We ran r2SCAN on Sr11Ge4N6 in P4/nbm and found that its mean electron effective mass is 2.40 m_e.